First-principles data

Calculations on an NbOI2-type monolayer of TaOFCl (Cl and F on alternate bridges, with the metals paired across Cl) (in a form with the metals paired across the other halogen, from a polar start, on its own relaxed lattice) with r2SCAN+rVV10 (remark: not checked against measurements; it has no polar well) yield an energy relative to the polar form of 755.05 meV per 8-atom cell.